Simulation summary

Si2N2O (amorphous, surface groups per nm²: 1.7 NH2, 3.4 OH, 3.4 NH), etch step (*N)(*O)2Si(NH2) + HF(g) → (*N)(*O)2SiF + NH3(g) (HF replacing NH2), at the Si that starts bonded to O at 1.63, O at 1.64, N at 1.71 and N at 1.72 Å, whose 1.71 Å bond breaks, 1.18 nm² cell by transition-state theory on rev-vdW-DF2//r2SCAN+rVV10 (remark: r2SCAN+rVV10 missed its lab check on barriers; its edge-sharing tetrahedra may be unusually reactive; one patch of a glass that a learned potential made; one site of one small amorphous model; the surface is metastable, as it has a lower form) -> log₁₀ of the barrier-crossing rate (s⁻¹ per free site) from the gas phase at 250 °C and 1 Torr 4.9, log₁₀ of the barrier-crossing rate (s⁻¹ per free site) from the gas phase at 600 °C and 1 Torr 3.9, common logarithm of the rate coefficient in s⁻¹ for crossing the barrier from the adsorbed state at 25 °C 2.4, common logarithm of the rate coefficient in s⁻¹ for crossing the barrier from the adsorbed state at 250 °C 7.0, common logarithm of the rate coefficient in s⁻¹ for crossing the barrier from the adsorbed state at 600 °C 9.4
IrSi in Pnma, Nb migration by the vacancy mechanism, on Ir's site, paired with a vacancy of Ir, axes b < a < c by DFT-r2SCAN (remark: not checked against measurements) -> impurity–vacancy binding energy (positive if attractive) 0.18 eV
InP, substitutional C impurity at the P site adjacent to a substitutional Cd impurity at the In site, charge -1, spin 1/2, about C3v symmetry by r2SCAN on HSE06 geometries -> sum of C atomic spin populations 0.67 electrons, sum of Cd atomic spin populations 0.05 electrons, sum of In atomic spin populations 0.01 electrons, sum of P atomic spin populations 0.28 electrons
AlN, substitutional Ge impurity at the Al site adjacent to a substitutional Si impurity at the Al site, charge +1, spin 1/2, about Cs symmetry, nucleus: N with 1 Si at 1.72 Å, 2 Al at 1.89 Å and 1 Ge at 2.24 Å, 2.24 Å from the atom with the most spin by DFT-HSE06 (remark: this charge is never the stable one) -> smallest-magnitude principal value of the ¹⁴N hyperfine tensor 87.5 MHz, principal component of A(¹⁴N) with the second-largest magnitude 87.6 MHz, principal ¹⁴N hyperfine coupling constant of largest magnitude 118 MHz, core polarisation term of the ¹⁴N isotropic HFCC -8.91 MHz
orthorhombic (Pca2_1) ZrO2(001) ferroelectric capacitor with Ti-terminated TiN(111) electrodes at zero bias, 8 cation planes thick, rock-salt TiN strained to fit the film, abrupt single-domain model, polarization counted from cubic fluorite, with 1 O added for each outermost cation at its top interface by PBEsol on r2SCAN+rVV10 geometries (remark: not checked against measurements) -> ΔΦ_Bn (mean of top and bottom interfaces, up minus down polarization) 0.09 eV, energy asymmetry between the polar states, E(P_up) − E(P_down) -0.30 J/m2
m-HfO2, substitutional S impurity at the O site adjacent to a substitutional Zr impurity at the Hf site, charge +2, on the O site with 3 Hf at 2.04 to 2.14 Å, atom: Zr with 6 O at 2.03 to 2.28 Å and 1 S at 2.50 Å, part of the defect by DFT-r2SCAN -> QTAIM atomic charge of Zr in the ground state 2.56 e
Cl on O's site in amorphous In-Ga oxide (In:Ga = 1:5), at an O site originally bonded to Ga at 1.83 Å, Ga at 1.95 Å, Ga at 1.95 Å by DD-PBE0 (remark: a learned potential made the glass; not checked against measurements; one site in one model; one of its charges may have a lower form; includes a lasting rearrangement of the glass) -> (1−/1+) transition level below the conduction band -0.08 eV
S-substituted bixbyite Y2O3(111) (6.2 O per nm² replaced by S, starting from the bare surface), reaction O(surface) + 1/2 S2(g) → S(surface) + 1/2 O2(g), 1.94 nm² cell by r2SCAN+rVV10 (remark: not checked against measurements; a rebuilt layer, which a real surface needn't reach) -> mean energy of reaction for building up this coverage from zero 1.75 eV